{"compound": "Ca1 Ge1 O5 Si1", "space_group": "C2/c", "system": "Ca_Ge defect", "method": "r2SCAN with HSE06 band edges", "full width at half maximum of the emission band at 300 K for electron capture at charge -1 [eV]": 0.75}
{"compound": "La0.875Ca0.125VO3", "space_group": "Pnma", "system": "randomly substituted solid solution", "method": "r2SCAN+U", "average sphere-integrated spin moment magnitude per V atom [μ_B]": 1.39}
{"compound": "Cd2 Se1 Te1", "space_group": "P-4m2", "system": "Te_Cd defect", "method": "HSE06", "remark": "further charges may be stable", "ε(2+/+) − Ev [eV]": 0.23, "Ec − ε(2+/+) [eV]": 1.13, "ε(+/0) − Ev [eV]": 0.49, "Ec − ε(+/0) [eV]": 0.86}
{"compound": "Cs1 Nd1 Te2 (10-11)", "space_group": "R-3m", "system": "half a layer of Cs termination above Te", "method": "r2SCAN+rVV10", "remark": "4f levels left out", "calculated forbidden gap width at the crystal surface [eV]": 1.50}
{"compound": "orthorhombic beryllium silicon nitride", "space_group": "Pna2_1", "system": "Be_Si defect", "method": "r2SCAN with HSE06 band edges", "ε(-/2-) − Ev [eV]": 2.19, "Ec − ε(-/2-) [eV]": 4.31}
{"compound": "Al1 Ga3 N4", "space_group": "Cm", "system": "V_N defect, Wyckoff position 2a (0.44, 0, 0.77)", "method": "r2SCAN with HSE06 band edges", "number of unpaired electrons per defect of charge +3": 0.00, "number of unpaired electrons per defect of charge +2": 1, "number of unpaired electrons per defect of charge +1": 0.00, "number of unpaired electrons per defect of charge 0": 1, "number of unpaired electrons per defect of charge -1": 0.00}
{"compound": "indium titanate", "space_group": "Pnma", "system": "Nb_Ti defect", "method": "HSE06", "ε(+/0) − Ev [eV]": 3.69, "Ec − ε(+/0) [eV]": 0.00}
{"compound": "B1 Ni1 O5 Rh1 (110)", "space_group": "Cc", "system": "Ni termination above O, from the bulk band edges", "method": "r2SCAN", "VBM depth below vacuum [eV]": 6.82}
{"compound": "Ga4 Ru1 Sc5 (001)", "space_group": "P4/mmm", "system": "Ga termination above Sc, Ga, Sc, Ga and Sc", "method": "r2SCAN", "work function Φ [eV]": 4.07}
{"compound": "As2 Si1 Ti6 (0001)", "space_group": "P-62m", "system": "Ti3As2 termination above Ti3Si and, on the other side, Ti3Si termination above Ti3As2", "method": "r2SCAN", "average surface formation energy [J/m^2]": 2.13, "average tensile surface stress (τ11 + τ22)/2 [N/m]": 1.5}
{"compound": "Si", "system": "O migration by the vacancy mechanism, diamond-cubic, on Si's site, paired with a vacancy of Si, charge -2", "method": "HSE06", "remark": "In HSE06 the form with 2 unpaired electrons is 0.09 eV lower, and its own barrier is 1.96 eV; this method missed its lab check", "3D migration barrier [eV]": 1.71}
{"compound": "Ba3Sn2O7", "space_group": "I4/mmm", "system": "O vacancy, site 2b at 0 0 0.5, in the growth that favours it most", "method": "r2SCAN with HSE06 band edges", "remark": "further charges may be stable", "midgap formation energy [eV]": -0.42}